First-principles data

Ni2 S3 (R-3m, No. 166) (external pressure of 4.5 GPa) was studied in r²SCAN+D3(BJ), where its lattice constant a equals 3.327 Å, its lattice constant c equals 43.72 Å, its density equals 5.076 g/cm³, its mean distance to the nearest neighbour equals 2.193 Å and its mean distance from the Ni site to its first shell of neighbours equals 2.200 Å.
Within r²SCAN+rVV10, Nb2 S2 Se8 W3 (P3m1, No. 156) is found to have a density of states within about 0.4 eV of the Fermi level of 0.434 states/eV per atom.